Calculated properties

ordered Sc0.25Al0.75N [Pmn2_1, no. 31] by DFT-PBEsol → algebraically smallest principal piezoelectric strain constant under a polar-axis field -6.2 pC/N, maximum thickness-shear mode (TSM) coupling k² 17.7 %, max. clamped-film piezoelectric constant e31,f 1.95 C/m2, maximum piezoelectric energy-harvesting FOM (e31,f)²/(ε_0ε_r) 29.0 GPa
Nb3GaC [Cmcm], (001) surface by DFT-r2SCAN → surface energy 2.56 J m-2
(02-21)-oriented Sr6ScGaB6O18 surface [R-3, no. 148] by DFT-r2SCAN → surface energy 1.03 J m-2
AsTe2 [P-3m1, no. 164] by optB86b-vdW → ρ_calc 6.53 g cm⁻³, E_hull (compound itself excluded from the hull) 53 meV/atom, N(EF) 0.60 per eV per atom
ordered Mg0.5Zn0.5In2GeN4 [P-4, no. 81] by r2SCANh, of the electrons alone, at long wavelengths → birefringence Δn 0.034, n 2.451
(0001)-oriented YSF surface [P-6m2, no. 187] by DFT-r2SCAN → surface energy 0.86 J m-2
(110)-oriented SnInSbO6 surface [P4_2nm, no. 102] by DFT-r2SCAN → surface energy 1.26 J m-2
VTa3Sr4O12 [Im-3m, no. 229] by DFT-r2SCAN (remark: the magnetic order is undecided) → site magnetic moment (max.) 1.78 μB, Js 0.09 T, absolute spin polarisation at the Fermi level 100 %, ferromagnetic stabilization energy relative to the lowest competing magnetic order 1 meV per magnetic atom